Calculated properties

| crystal | space group | system | method | remark | migration barrier in all three dimensions [eV] | energy of the highest solute–vacancy exchange transition state above the lowest-energy solute–vacancy pair [eV] |
|---|---|---|---|---|---|---|
| cubic NiAl | Pm-3m | vacancy-mediated Si diffusion, starting from Si on Ni's site and a vacancy of Ni, whose lowest pair has Si moved to Al's site | r2SCAN | not checked against measurements; an upper bound; activation energies built on it missed their lab check | 2.18 | 1.18 |